Calculated properties

HSE06 (partly with r2SCAN force constants) + T-matrix and Boltzmann transport predicts that Nb on Zn's site in wurtzite ZnO in P63mc (charge +3, no free-carrier scattering, 1e20 defects/cm³) (remark: the same calculation in r2SCAN missed its lab check on dopants that give free carriers; the change in the bonds probably reaches beyond the atoms calculated) has an average inverse relaxation time for phonon-defect scattering at 1.5 THz (mass term only) of 0.18 ns⁻¹, an average inverse relaxation time for phonon-defect scattering at 2 THz (mass term only) of 0.76 ns⁻¹, an average inverse relaxation time for phonon-defect scattering at 3 THz (mass term only) of 11 ns⁻¹ and an average inverse relaxation time for phonon-defect scattering at 4 THz (mass term only) of 9.2 ns⁻¹.